We ran LAK on r²SCAN geometries on an O atom (neighbours Ga at 1.79 Å (which has 4 O), Zn at 1.98 Å (3 O), In at 2.11 Å (6 O); 3.61 Å from the defect) at an O vacancy holding one H (charge -1; as H on metal; the missing O was bonded to 1 In, 1 Ga and 2 Zn; nearest metals Ga at 2.0 Å, In at 2.1 Å, Zn at 2.3 Å, Zn at 2.4 Å and In at 3.6 Å) in a-InGaZnO4 (remark: such values missed their lab check; a learned potential made the glass; it may ionize in a larger cell; metals trap two of the electrons, and in HSE06 such forms are almost never as stable as charge +1) and found that its C_Q(¹⁷O) is 4.19 MHz and its η_Q is 0.83.